DFT results

With DFT (r2SCAN), we obtain for an O atom (bonded to 2 In and 1 Zn; 3.32 Å from the defect) at interstitial H (charge -1; as H on metal; nearest metals In at 1.8 Å, Ga at 2.7 Å, Zn at 2.8 Å, Ga at 3.1 Å and In at 3.3 Å) in amorphous InGaZnO4 of low density (4.75 g/cm³) (remark: such values missed their lab check; a learned potential made the glass; usually not the lowest form at this charge; the sign means little, as η is near 1) a nuclear quadrupole coupling constant C_Q of ¹⁷O of 5.72 MHz and an electric field gradient asymmetry parameter of 0.96. Calculations on an O atom (bonded to 3 In at 2.02 to 2.42 Å) in am-In2O3 (quenched structure 2, no defects) with HSE06 on r²SCAN geometries (remark: such values missed their lab check; a learned potential made the glass) yield a nuclear quadrupole coupling constant C_Q of ¹⁷O of 5.30 MHz. With HSE06 on r²SCAN geometries, we obtain for an O atom (bonded to 2 In and 2 Zn; 3.57 Å from the defect) at an O vacancy (charge 0; the missing O was bonded to 2 In and 2 Zn; nearest metals In at 1.5 Å, Zn at 1.9 Å, In at 2.6 Å, Zn at 3.0 Å and Zn at 3.0 Å) in amorphous InZnO_x (In/Zn = 1/2) (remark: such values missed their lab check; a learned potential made the glass) a nuclear quadrupole coupling constant C_Q of ¹⁷O of -2.73 MHz. With r²SCAN with semicore states, we obtain for an O atom (bonded to 4 In at 2.12 to 2.28 Å) in amorphous InZnO_x (In/Zn = 1/1) (quenched structure 4, no defects) (remark: such values missed their lab check; a learned potential made the glass) a nuclear quadrupole coupling constant C_Q of ¹⁷O of 1.42 MHz. With LAK on r²SCAN geometries, we obtain for an O atom (bonded to 3 In at 2.01 to 2.13 Å) in amorphous phase of In-Ga-Zn-O with 2:2:1 cation stoichiometry (quenched structure 1, no defects) (remark: such values missed their lab check; a learned potential made the glass) a nuclear quadrupole coupling constant C_Q of ¹⁷O of 4.25 MHz. With LAK on r²SCAN geometries, we obtain for an O atom (bonded to 3 In at 2.02 to 2.13 Å) in amorphous InZnO_x (In/Zn = 5/1) (quenched structure 2, no defects) (remark: such values missed their lab check; a learned potential made the glass) a nuclear quadrupole coupling constant C_Q of ¹⁷O of 4.07 MHz. Calculations on an O atom (bonded to 2 In and 1 Ga at 1.90 to 2.17 Å) in amorphous InGaO_x (In/Ga = 3/1) (quenched structure 4, no defects) with HSE06 on r²SCAN geometries (remark: such values missed their lab check; a learned potential made the glass) yield a nuclear quadrupole coupling constant C_Q of ¹⁷O of 6.56 MHz. Calculations on an O atom (bonded to 1 In and 2 Ga; to 2 In and 1 Ga without the defect; 3.58 Å from the defect) at an O vacancy holding one H (charge -1; as H on metal; the missing O was bonded to 1 In and 2 Ga; nearest metals In at 1.5 Å, Ga at 1.7 Å, Ga at 2.7 Å, Ga at 3.5 Å and In at 3.7 Å) in amorphous In-Ga oxide (In:Ga = 1:1) with HSE06 on r²SCAN geometries (remark: such values missed their lab check; a learned potential made the glass; metals trap two of the electrons, and in HSE06 such forms are almost never as stable as charge +1) yield a nuclear quadrupole coupling constant C_Q of ¹⁷O of 4.18 MHz. With DFT (r2SCAN), we obtain for an O atom (bonded to 3 Ga; 2.33 Å from the defect) at an O vacancy holding two H (charge 0; as two H on metals; the missing O was bonded to 4 Ga; nearest metals Ga at 1.8 Å, Ga at 2.1 Å, Ga at 2.2 Å, Ga at 2.3 Å and Ga at 3.2 Å) in amorphous Ga2O3 (remark: such values missed their lab check; a learned potential made the glass) a nuclear quadrupole coupling constant C_Q of ¹⁷O of 4.32 MHz and an electric field gradient asymmetry parameter of 0.68. With HSE06 on r²SCAN geometries, we obtain for an O atom (bonded to 1 In and 3 Zn; 3.73 Å from the defect) at an O vacancy holding two H (charge +2; as one H on metal and a hydroxyl; the missing O was bonded to 2 Ga and 1 Zn; nearest metals Ga at 1.7 Å, Zn at 1.9 Å, Ga at 2.5 Å, Ga at 3.1 Å and In at 3.5 Å) in amorphous In-Ga-Zn oxide (In:Ga:Zn = 1:3:2) (remark: such values missed their lab check; a learned potential made the glass) a nuclear quadrupole coupling constant C_Q of ¹⁷O of 2.57 MHz. With DFT (r2SCAN), we obtain for an O atom (bonded to 3 In; 3.89 Å from the defect) at interstitial H (charge +1; as a hydroxyl; nearest metals Ga at 2.4 Å, In at 2.7 Å, In at 2.8 Å, Ga at 2.9 Å and Zn at 3.0 Å) in amorphous phase of In-Ga-Zn-O with 2:1:1 cation stoichiometry (remark: such values missed their lab check; a learned potential made the glass) a nuclear quadrupole coupling constant C_Q of ¹⁷O of 4.79 MHz and an electric field gradient asymmetry parameter of 0.45. With LAK on r²SCAN geometries, we obtain for an O atom (bonded to 3 In and 1 Zn; 3.22 Å from the defect) at an O vacancy (charge +2; the missing O was bonded to 1 In and 2 Ga; nearest metals Ga at 2.6 Å, In at 2.7 Å, Ga at 2.8 Å, Zn at 3.3 Å and Ga at 3.3 Å) in amorphous phase of In-Ga-Zn-O with 2:1:2 cation stoichiometry (remark: such values missed their lab check; a learned potential made the glass) a nuclear quadrupole coupling constant C_Q of ¹⁷O of 2.87 MHz. With HSE06 on r²SCAN geometries, we obtain for an O atom (bonded to 3 In; 3.59 Å from the defect) at interstitial H (charge +1; as a hydroxyl; nearest metals In at 2.6 Å, Zn at 2.6 Å, In at 2.7 Å, In at 3.1 Å and In at 3.2 Å) in amorphous In-Zn oxide (In:Zn = 2:1) (remark: such values missed their lab check; a learned potential made the glass; includes a lasting rearrangement of the glass) a nuclear quadrupole coupling constant C_Q of ¹⁷O of 4.35 MHz. With HSE06 on r²SCAN geometries, we obtain for an O atom (bonded to 2 In and 1 Zn at 1.92 to 2.15 Å) in amorphous In-Ga-Zn oxide (In:Ga:Zn = 3:1:1) (defect-free, quenched sample 1) (remark: such values missed their lab check; a learned potential made the glass) a nuclear quadrupole coupling constant C_Q of ¹⁷O of 5.23 MHz. Calculations on an O atom (bonded to 1 In, 1 Ga and 2 Zn; 3.50 Å from the defect) at an O vacancy (charge +2; the missing O was bonded to 2 In, 1 Ga and 1 Zn; nearest metals In at 2.0 Å, Zn at 2.2 Å, Ga at 2.3 Å, In at 2.7 Å and Zn at 3.3 Å) in amorphous phase of In-Ga-Zn-O with 1:3:6 cation stoichiometry with LAK on r²SCAN geometries (remark: such values missed their lab check; a learned potential made the glass; includes a lasting rearrangement of the glass) yield a nuclear quadrupole coupling constant C_Q of ¹⁷O of -2.77 MHz. Calculations on an O atom (bonded to 1 In, 1 Ga and 1 Zn; 3.44 Å from the defect) at interstitial H (charge +1; as a hydroxyl; nearest metals Ga at 2.4 Å, Ga at 2.6 Å, In at 2.8 Å, Zn at 3.1 Å and In at 3.3 Å) in amorphous phase of In-Ga-Zn-O with 1:1:2 cation stoichiometry with LAK on r²SCAN geometries (remark: such values missed their lab check; a learned potential made the glass) yield a nuclear quadrupole coupling constant C_Q of ¹⁷O of 3.72 MHz. Calculations on an O atom (bonded to 2 Ga and 2 Zn at 1.86 to 2.22 Å) in amorphous GaZnO_x (Ga/Zn = 1/1) (quenched structure 2, no defects) with LAK on r²SCAN geometries (remark: such values missed their lab check; a learned potential made the glass) yield a nuclear quadrupole coupling constant C_Q of ¹⁷O of -3.21 MHz. Calculations on an O atom (bonded to 2 In and 2 Zn at 1.99 to 2.23 Å) (the higher in coupling of 2 such) in amorphous In-Ga-Zn oxide (In:Ga:Zn = 5:1:3) (defect-free, quenched sample 4) with LAK on r²SCAN geometries (remark: such values missed their lab check; a learned potential made the glass) yield a nuclear quadrupole coupling constant C_Q of ¹⁷O of 2.75 MHz. With LAK on r²SCAN geometries, we obtain for an O atom (bonded to 2 In and 2 Zn; 2.84 Å from the defect) at interstitial H (charge -1; as H on metal; nearest metals Zn at 1.7 Å, In at 2.0 Å, In at 2.6 Å, Zn at 3.0 Å and Ga at 3.1 Å) in amorphous phase of In-Ga-Zn-O with 5:1:6 cation stoichiometry (remark: such values missed their lab check; a learned potential made the glass; usually not the lowest form at this charge; the sign means little, as η is near 1) a nuclear quadrupole coupling constant C_Q of ¹⁷O of 2.86 MHz. With LAK on r²SCAN geometries, we obtain for an O atom (bonded to 2 In and 1 Zn; 3.11 Å from the defect) at interstitial H (charge +1; as a hydroxyl; nearest metals In at 2.5 Å, In at 2.7 Å, Zn at 2.7 Å, In at 2.9 Å and In at 3.1 Å) in amorphous phase of In-Ga-Zn-O with 10:1:1 cation stoichiometry (remark: such values missed their lab check; a learned potential made the glass) a nuclear quadrupole coupling constant C_Q of ¹⁷O of 4.43 MHz. With HSE06 on r²SCAN geometries, we obtain for an O atom (bonded to 2 Ga and 1 Zn at 1.80 to 2.03 Å) in amorphous Ga-Zn oxide (Ga:Zn = 2:1) (defect-free, quenched sample 2) (remark: such values missed their lab check; a learned potential made the glass) a nuclear quadrupole coupling constant C_Q of ¹⁷O of 3.96 MHz. With LAK on r²SCAN geometries, we obtain for an O atom (bonded to 4 Zn; 3.21 Å from the defect) at an O vacancy holding one H (charge +1; as H on metal; the missing O was bonded to 2 In and 2 Zn; nearest metals In at 2.1 Å, Zn at 2.2 Å, In at 2.5 Å, Zn at 2.7 Å and Zn at 2.7 Å) in amorphous In-Zn oxide (In:Zn = 1:3) (remark: such values missed their lab check; a learned potential made the glass) a nuclear quadrupole coupling constant C_Q of ¹⁷O of 4.30 MHz. With HSE06 on r²SCAN geometries, we obtain for an O atom (bonded to 1 In, 1 Ga and 2 Zn at 1.91 to 2.33 Å) in amorphous phase of In-Ga-Zn-O with 4:2:3 cation stoichiometry (quenched structure 4, no defects) (remark: such values missed their lab check; a learned potential made the glass; the sign means little, as η is near 1) a nuclear quadrupole coupling constant C_Q of ¹⁷O of -2.38 MHz. Calculations on an O atom (bonded to 3 Ga; 2.96 Å from the defect) at interstitial H (charge -1; as a hydroxyl; nearest metals Ga at 2.4 Å, Ga at 2.6 Å, Ga at 2.6 Å, Ga at 2.8 Å and Zn at 2.8 Å) in amorphous GaZnO_x (Ga/Zn = 5/1) with LAK on r²SCAN geometries (remark: such values missed their lab check; a learned potential made the glass; it may ionize in a larger cell; metals trap two of the electrons, and in HSE06 such forms are almost never as stable as charge +1; includes a lasting rearrangement of the glass; the sign means little, as η is near 1) yield a nuclear quadrupole coupling constant C_Q of ¹⁷O of -4.17 MHz.